Calculated properties

TaSbO5 (C2/m), neutral O vacancy (next to 1 Sb and 2 Ta), vs. pure elements, 28 atoms/cell; GGA-PBE (remark: doubtful); energy of formation 3.43 eV
CdHgMgZnSe4 (Aem2); GGA-PBEsol (remark: doubtful: it includes the strain energy of another functional's geometry); formation energy referenced to the Pmm2 phases of CdHgZn2Se4 and CdHgMg2Se4 0.269 meV per atom
YInB2N4 (Cm), (010) facet, 7.2-Å-thick slab; r2SCAN meta-GGA; electron affinity χ 2.85 eV
CsKAgBiI5Br (Imm2); GGA-PBEsol; V/N 40.9 A^3/atom
In2SeS (R3m); r2SCAN+D3(BJ); computed min. direct gap 0.918 eV
SnGeSi6O16 (C2/m); rev-vdW-DF2; formation energy referenced to the C2/m phases of SnSi3O8 and GeSi3O8 10.30 meV per atom
Ru2CoNiAl4 (Cmmm); revTPSS; near-Fermi-level density of states (DOS, window half-width ≈ 0.4 eV) 0.487 states/eV per atom
FeSi-type RuSi (P213), (001) surface, 11.8 Å film; GGA-PBE; electron work function 4.65 eV